First-principles data

crystal, space group, system, method, remark, result
hexagonal Lu₅Tl₃, P6₃/mcm, relaxed using the r2SCAN functional, PBEsol + Boltzmann transport with a constant mean free path, not checked against measurements, "transverse ordinary magnetoresistance Δρ/ρ0 (three-axis mean, B × mean free path = 100 T·nm) 4.7 %; transverse ordinary magnetoresistance Δρ/ρ0 (three-axis mean, B × mean free path = 1000 T·nm) 110 %; longitudinal Lorentz-force magnetoresistance Δρ/ρ0 (three-axis mean, B × mean free path = 100 T nm) 2.0 %; longitudinal Lorentz-force magnetoresistance Δρ/ρ0 (three-axis mean, B × mean free path = 1000 T nm) 32 %"
clean (110) facet of W, -, "tetrakis(ethylmethylamido)hafnium adsorbed on a full inhibitor layer of bis(dimethylamino)dimethylsilane (bound by SiMe2(NMe2)2 → SiC4H12N* + C2H6N*; 1.3 per nm²), A = 1.48 nm², P = 10 Pa", transition-state theory on rev-vdW-DF2//r²SCAN+rVV10, not checked against measurements; with estimated vibrations, "log10 θeq of the intact molecule at 250 °C, neglecting reactions -10.5"
the aqueous equilibrium [Ti(C6H5O7)(OH)(H2O)2] ⇌ [Ti(C6H5O7)(OH)2(H2O)]⁻ + H⁺, -, "ligand, in any protonation state: citrate", ωB97M-V/SMD//B3LYP-D4 with no outer waters and a literature proton hydration energy, this method missed its lab check; the method's mean absolute error on like measurements is 4.1 log units, pKa value at 25 °C -0.3; ΔrG° at 25 °C -1.8 kJ/mol
phosphosilicate glass with one P to eight Si (modelled as Si32P4O74), -, "reaction P-O + NH3 → P-NH2 + H-O of one molecule with one P-O bond, mean over 3 typical bonds", r²SCAN on r²SCAN+rVV10 geometries, "barely checked against measurements; the glass is a bond-switching model; probably about 0.2 eV too low, to judge by coupled cluster on molecules; at some sites a higher saddle may lie on the way; at some sites the H passes by way of another atom", transition-state energy relative to the gas-phase molecule and pristine glass 1.72 eV
isolated Mo adatom on 2 ML of pseudomorphic W on Ta(110), -, -, transition-state theory on RPBE with r²SCAN+rVV10's prefactor, not checked against measurements; the added element's arrangement is assumed, k_hop per path along the easiest direction (T = 25 °C) 0.036 s⁻¹; k_hop per path along the easiest direction (T = 100 °C) 20 s⁻¹; k_hop per path along the easiest direction (T = 250 °C) 28000 s⁻¹; k_hop per path along the easiest direction (T = 400 °C) 1.5e+06 s⁻¹
a-SiO₂ with an OH site density of 4.1 sites/nm², -, "reaction O-[C3H9Si]* + MoO2Br2 → O-MoOBr2(O[C3H9Si])* at a full inhibitor layer of (dimethylamino)trimethylsilane (bound by SiMe3(NMe2) + H* → SiC3H9* + C2H7N; 2.8 per nm²), surface cell area 1.45 nm²", r²SCAN+rVV10, not checked against measurements; one patch of a glass that a learned potential made; the slab has a lower form, transition-state energy referenced to the reactants at infinite separation 1.12 eV; activation barrier relative to the adsorbed state 1.59 eV; E(adsorbed products) − E(separated reactants) -0.31 eV
"hydroxylated monoclinic HfO₂(1̄11) surface (2.3 terminal OH/nm², 2.3 bridging OH/nm²)", -, "C atom (in C6H15HfN2; bonded to 3 H and C; C-C 1.51 Å) of the adsorbed product of the step O-Hf(NEtMe)3* → O-Hf(NEtMe)(NMeCHMe)* + HNEtMe (earlier: Hf(NEtMe)4 binds at O-H and loses NEtMe as HNEtMe), areal coverage of 0.76 per square nanometer", HSE06 ΔSCF on r²SCAN+rVV10 geometries, "its lab check passed, but had no case like this; the product may have lower forms", carbon 1s ionisation energy referred to the adsorbate-free surface's vacuum level after calibration against a single measured line 289.61 eV
the reaction Al(CH3)3* → Al(CH3)2* + CH3* on Al-terminated θ-CuAl2(001) precovered with 8.2 Cl per nm², -, 1.46 nm² cell, RPBE//rev-vdW-DF2, "the surface itself rearranges; the layer rearranges into a higher form than its reference, and a lower one may exist; the reactant is unbound in this method, so this means little", "ETS − EIS, with the adsorbed reactant as initial state 0.88 eV"